First-principles data

BaYAgSe3 (space group Cmcm), (110) surface, film thickness 12.1 Å by PBEsol → electron affinity 3.33 eV
PbS2, thin film exposing the (010) face, roughly 10 Å in thickness, outermost Pb sites occupied by Sn by PBEsol → electron affinity 4.05 eV
ordered Mg0.8Zn0.2Se (space group I-4m2), (100) surface, film thickness 6.2 Å by BLYP → electron affinity 3.09 eV
GeSi3 (space group I-42d), (110) surface, 3.9 Å film, hydrogen-capped by TASK → electron affinity 2.39 eV
LiC2HO2 (space group P-1), (010) surface, film thickness 4.7 Å by HSE06@PBE → electron affinity 2.83 eV
ZnBi2O6 (space group P-31m), (11-20) surface, film thickness 8.2 Å by r2SCAN → electron affinity 6.99 eV
Tl5BiSe4 (space group C2/m), (010) surface, 8.6 Å film by r2SCAN → electron affinity 3.48 eV
FrCdI3 (space group C2/m), (110) surface, film thickness 17.4 Å by PBEsol → electron affinity 3.11 eV
MgCd2SSe2 (space group Cmc21), (010) surface, film thickness 3.6 Å by HISS → electron affinity 3.13 eV
LaCuO3 (space group Ama2), (010) surface, film thickness 12.7 Å by r2SCAN+rVV10 → electron affinity 3.99 eV
LiCdPSe4 (space group I-4), (100) surface, 12.4 Å film by MGGAC → electron affinity 3.82 eV
MgSn3O4, Va_Mg⁰ center in a sheet, 32-atom supercell by LAK (remark: doubtful) → electron affinity 4.35 eV
Rb2PdF6 (space group Fm-3m), (111) surface, 4.9 Å film by sX-LDA → electron affinity 4.39 eV
Ba3NF3 (space group P21/m), (010) surface, film thickness 4.0 Å by r2SCAN → electron affinity 0.91 eV
CuSO4 (space group P-42c), (101) surface, film thickness 3.9 Å by HSEsol (remark: doubtful: this k-mesh is coarse for a metal) → electron affinity 5.87 eV
IrSF (space group P3m1), two-dimensional crystal, 1 layer thick by LDA (remark: doubtful) → electron affinity 3.92 eV
SnS2 (space group I-42d), (110) surface, 10.1 Å film by sX-LDA → electron affinity 5.00 eV [measured: SnS2 (P-3m1): electron affinity = 4.2 eV]
BaAl2S4 (space group I422), (100) surface, film thickness 7.7 Å by HSE06 → electron affinity 2.52 eV
SrGe2I6, Ge_I⁰ center (next to 1 Ge and 2 Sr) in a sheet, 27-atom supercell by HSE12s (remark: doubtful) → electron affinity 4.49 eV
LaScAgGa (space group F-43m), (110) surface, 5.1 Å film by r2SCAN → electron affinity 2.72 eV
MgZn2Te3 (space group I-4m2), (100) surface, 6.5 Å film by HSE06 → electron affinity 3.30 eV
LiMnF4 (space group P21/c), (110) surface, film thickness 8.5 Å by r2SCAN → electron affinity 5.45 eV
YAgS2 (space group C2), (100) surface, film thickness 16.6 Å by HISS → electron affinity 4.16 eV
Zn3SSe2 (space group Cc), (010) surface, film thickness 11.8 Å by LDA → electron affinity 4.30 eV